Compound & Space group & System & Theory & Computed bandgap energy [eV] \\
\hline
TaMoRu2Au2 & Amm2 & - & HISS & 0.0 \\
ScTlF6 & R-3 & +3.6% strain along [0001], no Poisson relaxation & vdW-DF2 & 3.0 \\
YLi3As2 & P-3m1 & - & HSE06 & 0.7 \\
InRh3Mg2 & Cmmm & - & PBEsol+DMFT & 0.0 \\